First-principles data

DFT-PBEsol gives Cu3Au-type PtNi3 a DOS near E_F (about ±0.2 eV) of 1.621 states/eV per atom, an electron spin polarization in an energy window around E_F of -69.50 % and a maximum atom-resolved spin moment of 0.722 μ_B.

RPBE gives the (010) surface of MgAgN in Pnma (5.4 Å film) (remark: doubtful) a DOS near E_F (about ±0.2 eV) of 0.289 states/eV per atom.

optB88-vdW predicts that the IrTe2 (001) surface in C2/m, no. 12 (9.0 Å film) has a DOS near E_F (about ±0.2 eV) of 0.334 states/eV per atom.

DFT-PBE gives TiSi in Cmmm a DOS near E_F (about ±0.2 eV) of 0.539 states/eV per atom and an average electron speed at the Fermi level of 4.426 10⁵ m/s.

DFT-PBE predicts that a film with its surfaces parallel to the (100) planes of WMoSi4 (about 9 Å thick ({110} on the underlying tetragonal axes), with Ta for the outermost Mo) has a DOS near E_F (about ±0.2 eV) of 0.528 states/eV per atom.

DFT-PBEsol gives a (001) film of NiAs2 (about 9 Å thick) a DOS near E_F (about ±0.2 eV) of 0.487 states/eV per atom.

WC predicts that the Al3Ag (111) surface in Pm-3m, no. 221 (4.7 Å film) (remark: doubtful) has a DOS near E_F (about ±0.2 eV) of 0.680 states/eV per atom.

DFT-PBE predicts that the Al2Ni (11-20) surface in P-3m1, no. 164 (9.7 Å film) (remark: doubtful: the k-mesh, or the interpolation on it, may be too coarse) has a DOS near E_F (about ±0.2 eV) of 0.584 states/eV per atom.

r²SCAN+rVV10 gives the HfZrH4 (010) surface in C2/m, no. 12 (7.0 Å film) a DOS near E_F (about ±0.2 eV) of 0.329 states/eV per atom.

DFT (LDA) gives the (010) surface of BaSrCuO3 in Imm2 (6.0 Å film) a DOS near E_F (about ±0.2 eV) of 0.321 states/eV per atom.

DFT (LDA) predicts that the Ru2PtNi (11-20) surface in P3m1, no. 156 (4.0 Å film) has a DOS near E_F (about ±0.2 eV) of 1.816 states/eV per atom, an electron spin polarization in an energy window around E_F of -8.69 % and a maximum atom-resolved spin moment of 0.326 μ_B.

DFT-PBEsol gives the CdPb (11-20) surface in P-6m2, no. 187 (5.1 Å film) (remark: doubtful) a DOS near E_F (about ±0.2 eV) of 0.517 states/eV per atom.

DFT (LDA) gives a (010) film of Sn2GeSi (about 8 Å thick (on the ordered crystal's own axes), with Pb for the outermost Ge) a DOS near E_F (about ±0.2 eV) of 0.466 states/eV per atom.

optB88-vdW predicts that a 2D sheet of 1T-TiSe2 in P-3m1, no. 164 (3 layers) has a DOS near E_F (about ±0.2 eV) of 0.239 states/eV per atom.

DFT (LDA) predicts that a film with its surfaces parallel to the (100) planes of RuP (about 8 Å thick, with As for the outermost P) has a DOS near E_F (about ±0.2 eV) of 0.790 states/eV per atom.

DFT-PBE predicts that rutile CrO2 has a DOS near E_F (about ±0.2 eV) of 0.218 states/eV per atom, an electron spin polarization in an energy window around E_F of 100 % and a maximum atom-resolved spin moment of 2.051 μ_B.

DFT (LDA) gives the (110) surface of LiMg2Ga in Fm-3m (4.6 Å film) (remark: doubtful) a DOS near E_F (about ±0.2 eV) of 0.273 states/eV per atom.

DFT (LDA) predicts that the Pt2Mo-type VNi2 (110) surface in Immm, no. 71 (10.2 Å film) has a DOS near E_F (about ±0.2 eV) of 0.875 states/eV per atom.

SCC-DFTB (tight binding) gives Ag in Fm-3m a DOS near E_F (about ±0.2 eV) of 0.337 states/eV per atom and an average electron speed at the Fermi level of 11.68 10⁵ m/s.

DFT (LDA) gives the Ni2TlS2 (101) surface in I4/mmm, no. 139 (10.7 Å film) a DOS near E_F (about ±0.2 eV) of 0.972 states/eV per atom.

DFT-r2SCAN gives the AlTaCSi (11-20) surface in R3m, no. 160 (6.1 Å film) a DOS near E_F (about ±0.2 eV) of 0.398 states/eV per atom.

DFT-r2SCAN predicts that the AgInSe2 (100) surface in P4/nmm, no. 129 (5.9 Å film) has a DOS near E_F (about ±0.2 eV) of 0.590 states/eV per atom.

DFT-PBEsol predicts that the ZrTiSi2 (010) surface in Pmc21, no. 26 (15.4 Å film) has a DOS near E_F (about ±0.2 eV) of 0.624 states/eV per atom.

DFT-PBEsol predicts that the TiAu2 (001) surface in I4/mmm, no. 139 (12.7 Å film) has a DOS near E_F (about ±0.2 eV) of 1.066 states/eV per atom, an electron spin polarization in an energy window around E_F of 10.36 % and a maximum atom-resolved spin moment of 0.316 μ_B.

DFT (LDA) predicts that Ge2P2Te in P-3m1 has a DOS near E_F (about ±0.2 eV) of 0.417 states/eV per atom.

DFT-PBE gives the Pt2Mo-type MoNi2 (110) surface (8.4 Å film) a DOS near E_F (about ±0.2 eV) of 0.774 states/eV per atom.

rev-vdW-DF2 predicts that a film with its surfaces parallel to the (100) planes of TiMoSi2 (about 8 Å thick (on the ordered crystal's own axes)) has a DOS near E_F (about ±0.2 eV) of 0.732 states/eV per atom.

DFT-PBEsol gives the GaSb (100) surface in I-4m2, no. 119 (21.8 Å film) (remark: doubtful) a DOS near E_F (about ±0.2 eV) of 0.383 states/eV per atom.

AM05 gives the Cu2NiSn (001) surface in Cmcm, no. 63 (8.7 Å film) (remark: doubtful) a DOS near E_F (about ±0.2 eV) of 0.449 states/eV per atom.

PBE+D3 gives face-centered cubic Au a DOS near E_F (about ±0.2 eV) of 0.287 states/eV per atom and an average electron speed at the Fermi level of 13.30 10⁵ m/s.

DFT-r2SCAN predicts that a film with its surfaces parallel to the (101) planes of PdZn (about 9 Å thick, with Au for the outermost Zn) has a DOS near E_F (about ±0.2 eV) of 0.267 states/eV per atom.

DFT-PBE gives the (100) surface of W2CoB2 in Immm (9.5 Å film) a DOS near E_F (about ±0.2 eV) of 0.465 states/eV per atom.